ScSbSe3 (space group P21/m)
functional: r²SCAN+D3(BJ)
harmonic average of the effective mass of holes over crystal directions: 0.580 m_0

Ge3S5Se (space group R3)
functional: vdW-DF2
harmonic average of the effective mass of holes over crystal directions: 1.355 m_0

LiAg3TiS4 (space group P-43m)
functional: PBEsol+U
harmonic average of the effective mass of holes over crystal directions: 0.649 m_0
shear modulus (VRH average): 12.77 GPa
Hill-averaged Young's modulus: 34.36 GPa
elastic modulus C11: 68.46 GPa
elastic modulus C12: 21.26 GPa
elastic modulus C44: 8.25 GPa

MgGa2Se2Te2 (space group C2)
functional: DFT (PBEsol)
harmonic average of the effective mass of holes over crystal directions: 0.268 m_0
shear modulus (VRH average): 17.22 GPa
Hill-averaged Young's modulus: 43.99 GPa
highest phonon frequency at q = 0 for the cell used in the calculation: 266.2 cm^-1
Hill-averaged Poisson ratio: 0.277
aggregate compressional wave velocity VP: 3.393 km/s

BeCd2ZnTe4 (space group R3m)
functional: rVV10+U
harmonic average of the effective mass of holes over crystal directions: 0.200 m_0

Zn7Se6Te (space group R3m)
functional: DFT (PBEsol)
harmonic average of the effective mass of holes over crystal directions: 0.265 m_0
shear modulus (VRH average): 27.97 GPa
Hill-averaged Young's modulus: 72.98 GPa
elastic modulus C11: 106.2 GPa
elastic modulus C12: 43.12 GPa

LuAgOS (space group Cmme)
functional: WC
harmonic average of the effective mass of holes over crystal directions: 0.452 m_0

Al3PAs2 (space group P63mc)
functional: M11-L
harmonic average of the effective mass of holes over crystal directions: 0.431 m_0

Cd2MgZnS2Se2 (space group Pm)
functional: DFT (LDA)
harmonic average of the effective mass of holes over crystal directions: 0.291 m_0

Zn2SnSiSb4 (space group I-4)
functional: DFT (PBEsol)
remark: doubtful: the gap is so narrow that the bands may be inverted
harmonic average of the effective mass of holes over crystal directions: 0.042 m_0

SrMgPCl (space group P3m1)
functional: DFT (LDA)
harmonic average of the effective mass of holes over crystal directions: 0.553 m_0

KNaCs2Se2 (space group P4mm)
functional: TASK
harmonic average of the effective mass of holes over crystal directions: 2.371 m_0
optical transition energy (median): 7.670 eV

Cd2MgS2Te (space group Imm2)
functional: DFT (LDA)
remark: doubtful
harmonic average of the effective mass of holes over crystal directions: 0.308 m_0

CsZnSb (space group P-6m2)
functional: DFT (PBEsol)
harmonic average of the effective mass of holes over crystal directions: 0.110 m_0
shear modulus (VRH average): 17.46 GPa
Hill-averaged Young's modulus: 43.03 GPa
elastic modulus C11: 71.19 GPa
elastic modulus C12: 23.84 GPa

RbLi2Bi (space group R-3m)
functional: DFT (r2SCAN)
harmonic average of the effective mass of holes over crystal directions: 0.240 m_0

PbMg2ZnSeTe3 (space group Amm2)
functional: DFT (r2SCAN)
harmonic average of the effective mass of holes over crystal directions: 0.390 m_0

TaRuP (space group F-43m)
functional: r²SCAN+rVV10
harmonic average of the effective mass of holes over crystal directions: 0.615 m_0

ordered Sn0.5Si0.5O2 (space group P2221)
functional: DFT (r2SCAN)
harmonic average of the effective mass of holes over crystal directions: 2.868 m_0

KPO3 (space group R3m)
functional: DFT (r2SCAN)
harmonic average of the effective mass of holes over crystal directions: 2.956 m_0

AsTeS2 (space group P1)
functional: DFT (LDA)
remark: doubtful
harmonic average of the effective mass of holes over crystal directions: 0.425 m_0

NaMg2InSe3S (space group Cm)
functional: DFT (PBEsol)
remark: doubtful
harmonic average of the effective mass of holes over crystal directions: 0.614 m_0

Cs2Na2HgP2 (space group R-3m)
functional: DFT (PBEsol)
harmonic average of the effective mass of holes over crystal directions: 1.784 m_0
shear modulus (VRH average): 4.75 GPa
Hill-averaged Young's modulus: 12.99 GPa
elastic modulus C11: 26.67 GPa
elastic modulus C12: 9.89 GPa

Ag3VTe4 (space group P-43m)
functional: MN15-L
harmonic average of the effective mass of holes over crystal directions: 0.453 m_0

Y2Sc3N5 (space group C2/m)
functional: DFT (r2SCAN)
harmonic average of the effective mass of holes over crystal directions: 0.371 m_0

CdGe2Cl6 (space group C2/m)
functional: r²SCAN+rVV10+SOC
remark: doubtful
harmonic average of the effective mass of holes over crystal directions: 1.577 m_0

MgHgSi2P4 (space group I-4)
functional: AM05
harmonic average of the effective mass of holes over crystal directions: 0.348 m_0

ordered Ba0.25Sr0.75S (space group P4/mmm)
functional: DFT (LDA)
harmonic average of the effective mass of holes over crystal directions: 0.494 m_0
shear modulus (VRH average): 33.51 GPa
Hill-averaged Young's modulus: 83.78 GPa
elastic modulus C11: 97.71 GPa
elastic modulus C12: 50.93 GPa

PbTi4O9 (space group C2)
functional: DFT (LDA)
harmonic average of the effective mass of holes over crystal directions: 2.743 m_0

Rb4TlBr5 (space group I4)
functional: DFT (LDA)
harmonic average of the effective mass of holes over crystal directions: 0.963 m_0
highest phonon frequency at q = 0 for the cell used in the calculation: 111.1 cm^-1

LaAlF6 (space group Fm-3m)
functional: TM
remark: doubtful
harmonic average of the effective mass of holes over crystal directions: 5.561 m_0

Cs4BeAs2 (space group R-3m)
functional: DFT (r2SCAN)
harmonic average of the effective mass of holes over crystal directions: 1.294 m_0

Cd2Mg2S3Se (space group R3m)
functional: SCAN+rVV10
harmonic average of the effective mass of holes over crystal directions: 0.497 m_0